{"formula": "F interstitial at the (111) twin boundary of MnP-type NiSi", "case": "GB solute coverage = 0.88 atoms nm⁻²", "xc": "DFT-r2SCAN", "remark": "not checked against measurements", "segregation energy from the same sort of site in bulk NiSi (negative if bound) (most stable site) [eV]": -1.65}